First-principles data

Task: estimate the TASK result for S added to a regular C-C bond near the SiO2/4H-SiC polar-face interface (model 4) (depth 1.1 Å in the 4H-SiC, SiO2 on Si-face (0001), interface 1) (remark: one site in one model; shallow levels aren't counted; the defect moves or rebonds away from this site).
Answer: stable charge across the gap of 4H-SiC 0.00 e